[transition-state theory on optB88-vdW//r2SCAN+rVV10] amorphous Si3N4 with 4.3 NH2 and 4.3 NH per nm², reaction N-H* + HfCl4 → N-HfCl3* + HCl at a full inhibitor layer of butanal (bound by butanal → C4H8O*; 0.9 per nm²), 1.16 nm² cell, gas at 10 Pa (remark: not checked against measurements; from a constrained structure, not a true saddle; its edge-sharing tetrahedra may be unusually reactive; one patch of a glass that a learned potential made; the slab has a lower form; with estimated vibrations): lg(r_net / s⁻¹) per site, competing pathways excluded, T = 150 °C = 3.6, lg(r_net / s⁻¹) per site, competing pathways excluded, T = 250 °C = 4.1, lg(r_net / s⁻¹) per site, competing pathways excluded, T = 350 °C = 4.1
[r2SCAN on HSE06 geometries] HfZrO4 (Pc), F on O's site next to interstitial H, polar orthorhombic phase, Hf and Zr in alternate (001) planes, charge -1, spin 1/2, on the O site with 1 Hf and 2 Zr at a mean 2.11 Å, about C1 symmetry, nucleus: H with 2 Zr at 2.04 to 2.16 Å, 1 Hf at 2.05 Å, 1 F at 2.10 Å and 3 O at 2.24 to 2.32 Å, part of the defect, 2.16 Å from the atom with the most spin (remark: this charge is never the stable one): isotropic ¹H HFCC a_iso = -18.9 MHz, electron–nuclear dipolar coupling A_dip of ¹H (A∥ = A_iso + 2A_dip) = -4.88 MHz, Voronoi spin population of the atom = 0.066 electrons
[HSE06 hybrid DFT] N_O in amorphous In-Ga-Zn-O (In:Ga:Zn = 2:1:3), at an O site originally bonded to Ga at 1.86 Å, Zn at 1.99 Å, Zn at 2.07 Å, In at 2.24 Å (remark: a learned potential made the glass; not checked against measurements, and a related check on crystals missed; the RPA puts such levels lower in energy; one site in one model): trap depth Ec − Et (1+/1-) = 1.22 eV
[r2SCAN meta-GGA] reduced-density amorphous InGaZnO₄ (ρ = 5.53 g cm⁻³), O atom (bonded to 1 In, 1 Ga and 1 Zn; 3.29 Å from the defect) at an O vacancy holding two H (charge 0; as two H on metals; the missing O was bonded to 2 In and 1 Zn; nearest metals In at 2.0 Å, Zn at 2.1 Å, In at 2.1 Å, Zn at 3.6 Å and Zn at 3.6 Å) (remark: not checked against measurements; a learned potential made the glass; with the core hole its sign may differ): initial-state contribution to the O 1s binding energy shift from the average over O atoms in the defect-free film = 0.03 eV, O 1s binding energy shift in the initial-state approximation, relative to the same atom without the defect = 0.12 eV
[RPBE//rev-vdW-DF2] IrAl(110), Al/Ir-terminated: cyclo[C(CH₂CH₃)CH₂CH₂CH₂CH]* → cyclo[C(CH₂CH₃)CH₂CH₂CHCH]* + H* (remark: the reactant is unbound in this method, so this means little): Ea from the adsorbed reactant = 0.77 eV
[r2SCAN meta-GGA] Ag at the Σ19 (116)[1-10] symmetric tilt grain boundary in bcc Mo, one solute atom per 0.61 nm² (remark: not checked against measurements): free surface segregation energy E_seg (bulk Mo substitutional reference, as-cleaved solute site, exothermic negative) = -2.03 eV
[rev-vdW-DF2//r2SCAN+rVV10] initially bare monoclinic ZrO2(-111), after adsorbing 1.5 HBr per nm², 1.33 nm² cell: vacuum-level shift ΔE_vac from the unmodified surface, with the slab-interior potential as reference = 0.27 eV
[DFT (PBEsol)] silicon at the coherent heterophase boundary joining the (111) plane of rhodium to the (0001) plane of ruthenium, one solute atom per 0.75 nm², matched at 1:1 surface cells, rotated by 0°, Ru strained by -0.6% and -0.6% (remark: not checked against measurements; an idealized interface, with no sites tried inside the Ru): minimum segregation energy over all sites, relative to a substitutional site in bulk Rh (negative if bound) = 0.03 eV
[ωB97M-V//ωB97X-D3(BJ)] gas-phase dissociation RhMeF2⁺ → RhMeF + F⁺ (remark: not checked against measurements): E_diss at 0 K = 11.36 eV
[harmonic transition-state theory on RPBE//rev-vdW-DF2] elementary step *Al(CH₃CH(CH₃)O)Cl → *Al(CH₃CH(CH₃)O) + *Cl on the Al termination of γ-TiAl(110): log10 of the forward rate constant in s⁻¹ at 200 °C = 6.2, log10 of the forward rate constant in s⁻¹ at 300 °C = 7.5, log10 of the forward rate constant in s⁻¹ at 400 °C = 8.3, log10 of the backward rate constant in site⁻¹ s⁻¹ at 300 °C and unit coverages = 12.2
[LC-ωPBE-D3(BJ)/SMD//B3LYP-D4] peracetic acid (PAA) oxidation of the Si–Si bond of the Si model cluster SiH(OH)₂–SiH₃ in aqueous solution, 3 further explicit waters, etchant at 1 mol/L, multistep oxidation (remark: this method missed its lab check): ΔG(separated reactants → reactant complex) at 25 °C = 19.0 kJ/mol, ΔGIM relative to the sum of the isolated reactants (adduct intermediate, T = 25 °C) = 83.1 kJ/mol, free energy of the second transition state (Si–O bond forming, Si–Si and O–O bonds breaking, hydrogen transfer) with respect to the isolated reactants at 25 °C = 85.2 kJ/mol, G(product complex) − G(separated reactants) at 25 °C = -534.0 kJ/mol
[r2SCAN+rVV10] Si(111) whose top-layer Si atoms each carry one H, etch step (*Si)SiH2(OH) + HF(g) + H2O(g) → *SiH + H2O(g) + SiH2F(OH)(g) (HF breaking the last Si-Si back bond, with H2O as the proton's relay), 1.15 nm² cell: d_Si-H (new bond, product) = 1.50 Å
[r2SCAN+rVV10//rev-vdW-DF2] reaction TiCp(NH)Cl* → TiCpNCl* + H* on N/Ti-terminated TiN(100) (remark: this method puts whole depositions too far uphill): reaction energy relative to isolated adsorbed species, without coadsorbate interactions = 0.83 eV
[r2SCAN + Landauer transport] Ta replacing Si at the (011) twin boundary of C54-type TiSi₂, 0.88 solute atoms per nm², with a the shortest axis and c the longest (remark: this method missed its lab check on pure metals' clean boundaries; may not be converged): change in specific resistance relative to the clean grain boundary = 0.272 fΩ m², area-normalized resistance = 1.10 fΩ m², mean electron reflection probability = 40.2 %, area-normalised Landauer conductance, G/A = 0.3659 ×10¹⁵ S/m²
[HSE06 hybrid DFT] baddeleyite-type hafnia, Mo-on-Hf substitution (Mo_Hf), charge -2, spin 1, about C1 symmetry, nucleus: O with 2 Hf at 2.01 to 2.03 Å and 1 Mo at 2.06 Å, 2.06 Å from the atom with the most spin (remark: this charge is never the stable one): smallest-magnitude principal value of the ¹⁷O hyperfine tensor = -1.50 MHz, principal component of A(¹⁷O) with the second-largest magnitude = -3.79 MHz, ¹⁷O A-tensor eigenvalue of largest magnitude = 5.79 MHz, core correction A1c to the ¹⁷O Fermi-contact hyperfine coupling = 2.58 MHz
[ωB97M-V/SMD//B3LYP-D4] intermediate in the aqueous cleavage of the Ge-N bond of Ge(OH)3-NH2 (a cluster model of the oxidised surface of a nitride of Ge) by H3PO4, 3 further explicit waters, etchant at 1 mol/L, associative path; at this point: adduct: Ge-N Wiberg bond order (bond to the leaving group) = 0.47, IAO charge on the central Ge atom = 1.72 e, charge of the departing N atom in the intrinsic atomic orbital basis = -0.75 e
[HSE06 on r2SCAN+rVV10 geometries] vacancy-compensated Ca-doped Hf₀.₅Zr₀.₅O₂ (monoclinic, P21/c) with 3.12% Ca on cation sites and 1.56% vacancies on O sites, clamped to the polar phase's (111) plane at +1% biaxial strain, in its own lowest orientation, one quasi-random Zr16Hf15CaO63 cell (remark: not checked against measurements): calculated band gap (counting any defect levels) = 5.12 eV
[r2SCAN+rVV10] hydroxylated wurtzite ZnO(0001), with 5.6 bridging OH per nm², after adsorbing 1.8 HF per nm², 1.08 nm² cell (remark: a rebuilt layer, which a real surface needn't reach; the polar slab has an unscreened field): mean Bader charge before modification of surface Zn bonded to 1 F of the added atoms = 1.31 e, average Bader charge on surface Zn atoms with 1 added F, after surface modification = 1.33 e, average initial length of the Zn–O back bonds left unbroken by the modification, for surface Zn atoms that bond to 1 added F = 1.986 Å, dbb(Zn–O), mean over intact back bonds, after modification, surface Zn bonded to 1 added F = 1.969 Å
[binary-encounter-Bethe (BEB) theory on Hartree-Fock orbitals with an ωB97M-V threshold] gaseous CCl3O, name: trichloromethoxy radical (remark: not checked against measurements): total ionization cross section at an incident electron energy of 100 eV = 11.1 Å², total ionization cross section at an incident electron energy of 200 eV = 8.96 Å², total ionization cross section at an incident electron energy of 500 eV = 5.30 Å², total ionization cross section at an incident electron energy of 1000 eV = 3.22 Å²
[r2SCAN+rVV10] (0001)-cut slab of B4 (wurtzite, P63mc) AlN with 2 cationic layers and vacuum on both sides, bare, faces named by its polarization as cut (remark: not checked against measurements; the film left that phase as it relaxed, and what it became depends on the search): surface excess energy per unit area relative to the parent crystal, averaged over both sides = 1.604 J/m2, excess energy over wurtzite bulk (P63mc) = 834.3 meV per cation, vacuum level difference between the polar faces (positive minus negative) = 0.00 eV
[RPBE ΔSCF on r2SCAN+rVV10 geometries] uncovered (111) face of rhodium, Cl atom (bonded to 3 Rh of the surface; one of 2 alike) of reacted SOCl2 (split into OS (on Rh) and 2 × Cl (on Rh)), coverage 1.01 per nm² (remark: other products may be lower): chlorine 2p3/2 electron binding energy below the Fermi level after calibration against a single experimental peak = 198.65 eV
[r2SCAN meta-GGA] monoclinic (P21/c) ZrO₂ with Y on 12.5% and Si on 6.25% of cation sites and compensating vacancies on 3.12% of O sites, stress-free, one quasi-random Zr26Y4Si2O62 cell (remark: not checked against measurements; the monoclinic phase is strongly distorted): energy relative to the polar o-phase (Pca2_1) = -19.9 meV per formula unit
[r2SCAN-D4//ωB97X-D3(BJ)] gas-phase dissociative ionization e⁻ + Mo(NtBu)2(NMe2)2 → Mo(NtBu)2(NMe2) + NMe2⁺ + 2 e⁻ (remark: not checked against measurements; a ground state's spin is unsure; the ion is taken intact, though it has a lower isomer): thermodynamic threshold (T = 0 K) = 11.67 eV
[rev-vdW-DF2] atomic I adsorbed on Mo/N-terminated β-Mo2N(001) (remark: this method missed its lab check): adsorption energy ΔE_ads (exothermic negative) = -3.82 eV, formation energy (reference species: HI(g), H₂(g)) = -2.70 eV
[PBE0-D3(BJ)//ωB97X-D3(BJ)] gas-phase dissociative ionization e⁻ + InMe2(Me-amd) → InMe2 + Me-amd⁺ (rearranged) + 2 e⁻, Me-amd: N,N'-dimethylacetamidinato (remark: not checked against measurements): thermodynamic threshold (T = 0 K) = 11.68 eV
[harmonic transition-state theory on rev-vdW-DF2] elementary step CH₃CH₂CH₂* + * → CH₃CHCH₂* + H* on tetragonal MoSi₂(112) with Si termination (remark: this method missed its lab check on barriers; the barrier may be too low, as DFT didn't follow the whole path): log10 of the forward rate constant in s⁻¹ at 200 °C = -3.4, log10 of the forward rate constant in s⁻¹ at 300 °C = -0.4, log10 of the forward rate constant in s⁻¹ at 400 °C = 1.7, log10 of the backward rate constant in site⁻¹ s⁻¹ at 300 °C and unit coverages = 1.5
[DFT (PBEsol)] amorphous SiO₂ slab bearing 4.1 OH per square nanometer of surface, band of the O-H stretch of weakly hydrogen-bonded OH bonded to Si (one mode per cell) at the reacting site after the step O-H* + SiHCl3 → O-SiHCl2* + HCl, 1.5 nm² cell (remark: such values missed their lab check in r2SCAN+rVV10; one small patch, and a learned potential made the glass; the product may have lower forms): harmonic wavenumber = 3481 1/cm
[PBE0-D3(BJ)//ωB97X-D3(BJ)] gas-phase ion-pair formation e⁻ + Si(NHMe) → Si⁻ + NHMe⁺ (rearranged) + e⁻ (remark: not checked against measurements): thermodynamic threshold (T = 0 K) = 8.76 eV
[DD-RSH-CAM] β-gallium(III) oxide (C2/m), H-on-O substitution (H_O), on the 4i site with 3 Ga neighbours at a mean 1.87 Å (remark: this charge state isn't settled): closest hydrogen–gallium distance, charge state +1 = 1.74 Å, distance of the H atom from the lattice site, charge +1 = 0.32 Å, closest hydrogen–gallium distance, charge state -1 = 1.53 Å, distance of the H atom from the lattice site, charge -1 = 0.78 Å
[r2SCAN meta-GGA] rock salt zirconium mononitride (Fm3̄m), interstitial H (Hᵢ), in the lowest form on its migration path (remark: not checked against measurements): V_rel = 2.9 Å3
[LAK on r2SCAN geometries] SnO2 (P42/mnm) with Se on 2.08% of the O sites (1.1×10²¹ cm⁻³), periodic array of neutral dopants, at the undoped r2SCAN lattice, site symmetry m, no spin-orbit coupling (remark: not checked against measurements; another form is close in energy, and other methods may prefer it): calculated mean energy of the Se p level in the gap (above the valence band edge) = 0.65 eV, calculated bottom of the Se p level in the gap (above the valence band edge) = 0.63 eV, calculated top of the Se p level in the gap (above the valence band edge) = 0.68 eV, occupation of the Se p level between the VBM and CBM = 100 %, share on Se of the Se p level in the gap = 45 %
[B3LYP-D4/C-PCM with 12 explicit outer waters] aqueous [AuI(H2O)], linear, singlet: Au–I bond length (avg.) = 2.579 Å, d_avg(Au–OH₂) = 2.128 Å, total number of HBs donated to the outer solvating waters = 2, number of H-bonds accepted from outer-shell waters = 1